DFT results

r2SCAN+rVV10 run on clean NiSi(010) surface (indexed in Pnma with b as the shortest axis), surface Ni atom (bonded to 4 Si, and to N of the adsorbate; 0.3 Å above the adsorbate-free surface's top heavy atom) beside intact adsorbed N2, coverage 0.89 per nm² (remark: the thin slab distorts; the surface is metastable, as it has a lower form) finished: shortest Ni-Si bond distance = 2.27 Å, longest Ni–Si bond = 2.38 Å, substrate–adsorbate bond distance d(Ni–N) = 1.87 Å